Simulation summary

tetragonal BW₂ (I4/mcm, #140), -2.25% uniaxial strain along [001]; r2SCAN meta-GGA; unit-cell parameter a: 5.601 Å; unit-cell edge length c: 4.653 Å; crystal density: 17.22 g/cm^3; mean NN distance: 2.365 Å; shortest center-to-vertex distance in the B coordination polyhedron: 2.327 Å; distance from B to its farthest first-shell neighbor: 2.384 Å [expt.: unstrained BW2 (C16, I4/mcm): a = 5.57, c = 4.75 Å; unstrained BW2 (tetragonal, I4/mcm): density 17.09 g/cm³ (theoretical density)]
cubic Al₄MgO₈Zn (F4̄3m, #216), at 8 GPa; r2SCAN meta-GGA; unit-cell parameter a: 7.984 Å; crystal density: 4.249 g/cm^3; mean NN distance: 1.896 Å; mean Mg-site bond distance (CN = 4): 1.912 Å